Simulation summary

La on Zr's site next to N on O's site in ZrSiO4 in I41/amd (charge +1, spin 1/2, about C1 symmetry, nucleus: O with 1 N at 1.37 Å, 1 Si at 1.75 Å and 1 Zr at 2.28 Å, 1.37 Å from the atom with the most spin) was studied in HSE (remark: a lower, rearranged state exists), where its a_iso(¹⁷O) equals -17.8 MHz, its ¹⁷O dipolar hyperfine coupling T (A∥ = a_iso + 2T) equals -26.8 MHz, its ¹⁷O CQ equals -12.1 MHz, its asymmetry parameter η equals 0.41, its spin-up minus spin-down electron count in the atom's Voronoi cell equals 0.144 electrons and its Ns↑ − Ns↓ in the atom's PAW sphere equals 0.003 electrons.